Simulation summary

We ran r2SCAN on an In atom (neighbours O at 2.04, 2.15, 2.16, 2.21 and 2.24 Å; nearest metal Zn at 3.15 Å; 2.49 Å from the defect) at an O vacancy (charge +2; the missing O was bonded to 3 In and 1 Zn; nearest metals Zn at 2.0 Å, In at 2.4 Å, In at 2.5 Å, In at 2.6 Å and In at 3.3 Å) in amorphous In-Zn-O with In:Zn = 2:1 (remark: not checked against measurements; a learned potential made the glass; without the cell's charged background, about 0.2 eV higher per unit of positive charge; with the core hole its sign may differ) and found that its initial-state In 1s binding energy relative to the average for indium in the defect-free film is 0.28 eV and its initial-state In 1s core-level binding energy shift relative to the same atom in the defect-free structure is 0.59 eV.